Crystal & Space group & System & Theory & Lowest optical phonon at the zone centre (negative if imaginary) [cm⁻¹] \\
\hline
B2AsN & P-4m2, #115 & at 4 GPa & PET-OMat-S (machine-learned potential) & 302.6 \\
PbGe3 & I-42d & on the lattice of SnGe3 & DFT (PBEsol) & 32.96 \\
magnesium zinc oxide (Mg3Zn4O7) & R3m, #160 & - & DFT (PBEsol) & 45.61 \\
Cu2LaGeSi & I4mm, #107 & - & SevenNet-l3i5 (machine-learned potential) & 68.07 \\